First-principles data

Cd2Hg2S3Se (space group Pm) / HSE06 / theoretical lowest direct band-gap energy E_dir: 0.917 eV
LaSI (space group R-3m), on the lattice of SmSI / LDA+U+SOC / theoretical lowest direct band-gap energy E_dir: 2.663 eV